a 3-layer stack of InSe in AbbA CaaC AbbA stacking (sites lettered from the bottom, anions in capitals, doped by two symmetric gates, carriers at 300 K, atoms held fixed, steps are vacuum above minus below, each extrapolated to the plane midway between the outermost atoms) was studied in rev-vdW-DF2 (remark: the same calculation in r2SCAN+rVV10 missed its lab check), where its electrostatic potential step with 3×10¹³ holes per cm² equals 0.0 mV, its electrostatic potential step with 1×10¹³ holes per cm² equals 0.0 mV, its electrostatic potential step with 0.3×10¹³ holes per cm² equals 0.0 mV, its electrostatic potential step with no carriers equals 0.0 mV, its electrostatic potential step with 0.3×10¹³ electrons per cm² equals 0.0 mV and its electrostatic potential step with 1×10¹³ electrons per cm² equals 0.0 mV. a 4-layer stack of H-MoTe2 in AbA BcB AbA BcB stacking (sites lettered from the bottom, anions in capitals, doped by two symmetric gates, carriers at 300 K, atoms held fixed, steps are vacuum above minus below, each extrapolated to the plane midway between the outermost atoms) was studied in LDA (remark: the same calculation in r2SCAN+rVV10 missed its lab check), where its electrostatic potential step with 3×10¹³ holes per cm² equals -49.0 mV, its electrostatic potential step with 1×10¹³ holes per cm² equals -63.9 mV, its electrostatic potential step with 0.3×10¹³ holes per cm² equals -68.8 mV, its electrostatic potential step with no carriers equals -70.3 mV, its electrostatic potential step with 0.3×10¹³ electrons per cm² equals -70.5 mV and its electrostatic potential step with 1×10¹³ electrons per cm² equals -68.4 mV.